Simulation summary

Q: What does PBEsol on r²SCAN geometries give for Nb_i in amorphous TiB2 (inserted into the largest voids, then relaxed, average over sites) (remark: not checked against measurements; a learned potential made the glass; the glass settled further at some sites; an estimate, as the glass settled further at some sites)?
A: The solution energy referenced to bulk Nb is -1.35 eV.